Simulation summary

r2SCAN run on Ag3RhHfO5 [Pc] finished: V/N = 14.0 Å³ per atom
r2SCAN run on KLi4Ba3H11 [P212121], (100) surface finished: surface energy σ = 0.48 J m⁻²
r2SCAN run on SrGe2 [P-3m1] finished: calculated E_gap = 0.00 eV
r2SCAN+rVV10 run on Pt2ZrSe4 [R-3m] finished: formation enthalpy = -0.84 eV/atom
r2SCAN run on ZrCoPdIn [F-43m] finished: bulk modulus K = 144 GPa
r2SCAN+DMFT at 600 K with J = 0.82 eV and a fixed double counting run on Mn3B4 [Immm], j: 0.82, double counting: fixed, bands: r2scan, kelvin: 600 finished: magnetic-ion character at the poorer band edge in DMFT, set to 0 if gapless or if a wide band determines the gap = 0.00 %
r2SCAN run on SrZr3CS5 [C2/m] finished: formation enthalpy = -1.75 eV/atom
G0W0@HSE06 run on CsK4BaMg8Ga8(NO)F48·2H2O [P1] finished: lowest direct HSE06+G0W0 bandgap = 7.34 eV, difference between the lowest direct and fundamental band gaps (E_dir − Eg) from G₀W₀ on top of HSE06 = 0.00 eV
r2SCAN run on La2GaP [Cmcm] finished: G-modulus = 34 GPa, tensile modulus = 86 GPa
r2SCAN run on Li6LaAs3 [P2/c] finished: V/N = 18.1 Å³ per atom
BEEF-vdW against the same mixture relaxed again run on YMoAlC [C2/c], compare: mixture finished: BEEF-vdW decomposition energy ΔEd (compound minus competing-phase mixture) = 9 meV/atom
r2SCAN+rVV10 run on Bi2ZnFeTe5 [P-1] finished: formation enthalpy = -0.26 eV/atom
r2SCAN run on Sc2Fe3Si3 [C2/m] finished: net magnetic moment μ = 0.00 μ_B/atom
r2SCAN run on Sr2Ti2RuN5 [Immm] (remark: the magnetic order is undecided) finished: net magnetic moment μ = 0.00 μ_B/atom
r2SCAN run on Nb2RuRh4Pt [I4/mmm] finished: bulk modulus K = 280 GPa
r2SCAN run on (010)-oriented Pt2In3Al2 surface [Immm] finished: surface energy σ = 0.71 J m⁻²
Slack's formula on r2SCAN's elastic constants run on monoclinic zirconia finished: κL (Slack, 300 K) = 11.9 W/mK; vs lab value: thermal conductivity 7.1 W/(m K) (monoclinic, ceramic, 298 K)
r2SCAN run on Nb3C2 [Fddd] finished: calculated E_gap = 0.00 eV
r2SCAN+rVV10 run on Cu2AgP2 [P1] finished: formation enthalpy = -0.03 eV/atom
HSE06 run on KTlBr4 [Pnna] finished: V/N = 39.1 Å³ per atom
PBEsol+DMFT at 600 K with a fixed double counting run on MnSn3 [P-1] finished: magnetic-ion character at the poorer band edge in DMFT, set to 0 if gapless or if a wide band determines the gap = 0.00 %
a fit to the RPA's screening (on r2SCAN's bands) run on NaSbO(O2) [C2/m] finished: inverse screening length = 1.23 Å⁻¹
HSE06 run on PbBi2MgO8 [P2] finished: calculated lowest direct bandgap = 1.11 eV
PBEsol run on MnNbN [P4/nmm] finished: V/N = 10.8 Å³ per atom